Simulation summary

Task: estimate the the Boltzmann equation for a metal (r2SCAN, scaled by Ziman's formula, with PBEsol's spin-orbit correction) result for La2Th3 (R-3m).
Answer: electrical resistivity due to phonon scattering at 77 K in the Ziman approximation, using r2SCAN with any correction for spin-orbit interaction 20.43 μΩ cm

In experiments on CoSi (P213), the work function is 4.87 eV (polycrystal).
Q: What does r2SCAN+rVV10 give for the (210) facet of B20 cobalt monosilicide (spin-unpolarized)?
A: The WF is 4.94 eV.